With HSE06 on r2SCAN geometries, we obtain for the intrinsic stacking fault on (111) in aluminum antimonide (AlSb) (F-43m) (3% compressive strain normal to the plane, including the work done against the constant normal stress) a step in an electron's potential energy across the fault (going towards the cation face) of 0.011 eV.

Calculations on the chromium–arsenic neutral-atom pair in isolation (lowest electronic state found, relative to the separated-atom limit) with scalar-relativistic MP2 (remark: not checked against measurements) yield an interaction energy (0.4 Å apart) of 2609.8 eV, an interaction energy (0.45 Å apart) of 1806.8 eV, an interaction energy (0.5 Å apart) of 1287.2 eV, an interaction energy (0.6 Å apart) of 711.3 eV, an interaction energy (0.7 Å apart) of 428.1 eV and an interaction energy (0.8 Å apart) of 266.5 eV.

Calculations on Sb$_{\mathrm{N}}$ in beta-silicon nitride (charge +1, spin 1/2, on the N site with 3 Si at a mean 1.74 Å, about Cs symmetry, nucleus: Si with 4 N at 1.70 to 1.84 Å, 4.99 Å from the atom with the most spin) with hybrid DFT (HSE06) (remark: this charge is never the stable one; the isotropic part lacks core polarization) yield an isotropic ²⁹Si hyperfine coupling a of -12.1 MHz and an axial ²⁹Si hyperfine coupling b (A∥ = a + 2b) of -0.94 MHz.

Calculations on the reaction Al(iPr-amd)I2* → Al(iPr-amd)I* + I* on Al/Co-terminated CoAl(110) (iPr-amd: N,N'-diisopropylacetamidinate) with rev-vdW-DF2 (remark: this method missed its lab check; the program warned about an electronic state) yield an energy of the transition state relative to the gas-phase reactant of -3.40 eV.

With r2SCAN+rVV10, we obtain for the P21/c monoclinic phase of Hf$_{0.5}$Zr$_{0.5}$O$_2$ with Sc dopants at 6.25% of cation sites and charge-neutralizing O vacancies at 1.56% of sites (in-plane lattice fixed to the polar phase's (111) plane at -1% biaxial strain, most stable orientation of this phase, one Hf$_{15}$Zr$_{15}$Sc$_2$O$_{63}$ special quasirandom structure) (remark: the monoclinic phase is strongly distorted) an effective coordination number of O of 3.3 and a mean bond length of O of 2.124 Å.

Calculations on a C atom (in C6H18HfN3; bonded to 3 H and N; one of 6 alike) of the adsorbed product of the step O-H* + Hf(NMe2)4 → O-Hf(NMe2)3* + HNMe2 on Si0.5Ge0.5(100), with OH on each dimer's Si and H on its Ge, on alternate sides of the row (coverage 0.82 per nm²) with r2SCAN ΔSCF on r2SCAN+rVV10 geometries (remark: not checked against measurements; one random arrangement of the alloy; the product may have lower forms) yield a core-level C 1s binding-energy shift (relative to C bonded to 3 H and N in gaseous Hf(NMe2)4) of -0.65 eV, an initial-state part of the C 1s shift (relative to C bonded to 3 H and N in gaseous Hf(NMe2)4) of 0.20 eV and a final-state (screening) part of the C 1s shift (relative to C bonded to 3 H and N in gaseous Hf(NMe2)4) of -0.85 eV.

Calculations on the elementary step cyclo[CH(CH$_3$)CH$_2$CH$_2$CH$_2$CH$_2$]* → cyclo[C(CH$_3$)CH$_2$CH$_2$CH$_2$CH$_2$]* + H* over Si-terminated PtSi(011) (lattice parameters b < a < c) with rev-vdW-DF2 (remark: not checked against measurements) yield a reaction energy (each species adsorbed separately) of -0.98 eV.

With LAK on r2SCAN geometries, we obtain for an O atom (of a hydroxyl; neighbours Zn at 1.96 Å (which has 4 O), In at 2.22 Å (6 O); H at 0.968 Å; 0.97 Å from the defect) at interstitial H (charge -1; as a hydroxyl; nearest metals Zn at 2.4 Å, Ga at 2.9 Å, In at 2.9 Å, In at 2.9 Å and In at 3.0 Å) in amorphous InGaZnO_x (In/Ga/Zn molar ratio 2/1/1) (remark: such values missed their lab check; a learned potential made the glass; it may ionize in a larger cell; metals trap two of the electrons, and in HSE06 such forms are almost never as stable as charge +1) a quadrupole coupling C_Q of ¹⁷O of -6.62 MHz and a field-gradient asymmetry η of 0.34.

Calculations on F at the Ir(111)‖3C-SiC(111) coincidence interface, SiC being Si-terminated (area per solute 0.77 nm², supercell with 4:3 surface cells, rotation angle 30°, in-plane strains in SiC of 1.9% and 1.9%) with DFT-PBEsol (remark: the same calculation in r2SCAN missed its lab check; an idealized interface, with no sites tried inside the SiC; the conductor would break within itself first) yield a Rice-Wang change in the work of separation per solute atom (negative if embrittling) (solute on the Ir fracture surface) of -2.11 eV.

Calculations on perovskite SrTiO$_3$ with 1 Ti replaced by Sc and 1 O by F in a supercell of 8 formula units (most stable ordering identified (Cm), optimized at zero stress) with HSE06 on r2SCAN+rVV10 geometries (remark: not checked against measurements) yield a calculated band gap of 3.5 eV.

Calculations on adsorbed CCHC(CC)CHCHCC on Ru(0001) with RPBE//rev-vdW-DF2 (remark: the same calculation in rev-vdW-DF2 missed its lab check) yield a formation energy (against CH4(g) and H2(g)) of 13.08 eV.

With DFT (r2SCAN), we obtain for a Zn atom (bonded to 4 O; 3.99 Å from the defect) at an O vacancy holding one H (charge +1; as H on metal; the missing O was bonded to 3 Ga; nearest metals Ga at 1.7 Å, Ga at 2.7 Å, Zn at 3.2 Å, Ga at 3.3 Å and Zn at 3.5 Å) in amorphous In-Ga-Zn oxide (In:Ga:Zn = 1:2:1) (remark: not checked against measurements; a learned potential made the glass; without the cell's charged background, about 0.2 eV higher per unit of positive charge; with the core hole its sign may differ) an initial-state Zn 1s binding-energy shift (relative to its element's mean in the defect-free film) of -0.32 eV and an initial-state Zn 1s binding-energy shift (relative to the same atom without the defect) of 0.12 eV.

Calculations on an F atom (in C4F4; bonded to C; one of 2 alike) of reacted hexafluorobutadiene (split into C4F4 (on Mo) and 2 × F (on Mo)) on adsorbate-free Mo(110) (adsorption density 0.89 nm⁻²) with r2SCAN ΔSCF on r2SCAN+rVV10 geometries (remark: its lab check passed, but had no case like this; other products may be lower) yield a core-level F 1s binding energy (from the Fermi level, calibrated to one measured line) of 686.06 eV.

Calculations on O* on Si-terminated TaSi$_2$(10-12) (* = surface-bound atom) with rev-vdW-DF2 (remark: this method missed its lab check; the surface itself rearranges) yield a formation energy (against H2O(g) and H2(g)) of -1.49 eV.

Calculations on Na$_{\mathrm{Hf}}$ in monoclinic hafnium oxide (charge -2, spin 1/2, about C1 symmetry, nucleus: Hf with 7 O at 1.94 to 2.28 Å, 2.1 Å from the atom with the most spin) with hybrid DFT (HSE06) (remark: this charge is never the stable one; the isotropic part lacks core polarization) yield a principal ¹⁷⁷Hf hyperfine value (smallest in size) of -18.0 MHz, a principal ¹⁷⁷Hf hyperfine value (middle in size) of -21.4 MHz and a principal ¹⁷⁷Hf hyperfine value (largest in size) of -23.3 MHz.

Calculations on the reaction SiH2(g) + H* → SiH3* (insertion in a surface bond) at a surface Si atom on 4H-SiC (11-20) surface with all dangling bonds capped by H (1.07 nm² supercell) with ωB97M-V//r2SCAN+rVV10 (remark: not checked against measurements) yield an activation barrier (from the adsorbed state) of 0.17 eV and a reverse barrier of 1.68 eV.

Calculations on the etch step (*O)3Si(CH3) + HF(g) → (*O)2SiF(CH3) + *OH (HF breaking the Si-O back bond) on amorphous SiO$_2$ with a surface Si-CH$_3$ density of 4.1 nm⁻² (surface Si with pre-reaction bonds to O of 1.62, 1.64 and 1.67 Å and to C of 1.85 Å, of which the 1.62 Å one breaks, lateral cell area 1.45 nm²) with r2SCAN+rVV10 (remark: one patch of a glass that a learned potential made; one site of one small amorphous model) yield a highest occupied level of the slab (before the step, relative to vacuum) of -7.25 eV, a lowest unoccupied level of the slab (before the step, relative to vacuum) of -1.11 eV and a change in the cell's outward dipole (at the transition state, from the surface before the step) of -0.22 e Å.

Calculations on H$_2$SO$_4$-assisted hydrolysis of the Si–N bond in the silicon nitride cluster model Si(NHSiH$_3$)$_2$(OH)-NHSiH$_3$ in aqueous solution (3 additional explicit water molecules, 1 M preassociated etchant, associative pathway) with LC-ωPBE-D3(BJ)/SMD//B3LYP-D4 (remark: this method missed its lab check; the change with temperature is unreliable; ωB97M-V's Si-N barriers are far below those from measured etch rates) yield a log10 of the Eyring rate per bond in s⁻¹ (80 °C, 1 mol/L of preassociated etchant) of 6.8 and a log10 of the Eyring rate per bond in s⁻¹ (160 °C, 1 mol/L of preassociated etchant) of 6.2.

With CCSD(T)//PBE0-D3(BJ), we obtain for the gas-phase reaction [InEt3]2 → 2 InEt3 (remark: the dimer is a loose pair) a dissociation enthalpy at 298 K of 49.7 kJ/mol.

Calculations on the gas-phase dissociation YCl2(SMe)⁻ → YCl(SMe) + Cl⁻ with ωB97M-V//ωB97X-D3(BJ) (remark: not checked against measurements) yield a dissociation energy at 0 K of 3.11 eV.

Calculations on an O atom (bonded to 1 Al at 1.81 Å and 4 Hf at 2.06 to 2.71 Å; 2.3 Å from the defect's centre; 0.5 Å into the amorphous HfO2 from the interface) at an O vacancy (charge -1; spin moment 1 μB; 1.7 Å into the amorphous HfO2 from the interface) in a stack of amorphous Al$_2$O$_3$ capped with amorphous HfO$_2$ with PBEsol ΔSCF on HSE06 geometries (remark: atoms' shifts narrowly missed their lab check; one small model of the interface; the mean of any spin-split line; includes a wider rearrangement of the stack) yield a core-level O 1s binding-energy shift (relative to the mean line inside the amorphous HfO2 without the defect) of 0.36 eV.

Calculations on Si$_{\mathrm{W}}$ in pentatungsten trisilicide (W$_5$Si$_3$) (I4/mcm) (W-16k site) with RPBE + dilute-defect thermodynamics (remark: not checked against measurements) yield an effective formation energy at low temperature (stoichiometric crystal) of 2.12 eV.

With r2SCAN+rVV10, we obtain for Pca2₁ Hf$_{0.5}$Zr$_{0.5}$O$_2$ with 6.25% Yb on cation sites, compensated by vacancies on 1.56% of O sites (cell and ions relaxed to zero stress, single Hf$_{15}$Zr$_{15}$Yb$_2$O$_{63}$ SQS cell) a density of 8.296 g/cm³ and an effective polar phonon frequency of 305 cm-1.

Calculations on the jump of one solute Ir atom into a neighboring Nb vacancy in niobium (Nb) (Im-3m) (jump distance 2.86 Å, fractional displacement (0.5, 0.5, 0.5)) with r2SCAN + a wind-force scattering model (remark: this method missed its lab check; its sign is often wrong in transition metals) yield an electron-wind coefficient K, the wind's effective charge times the resistivity (negative if pushed along the electron flow) (current along the jump) of 80 μΩ cm.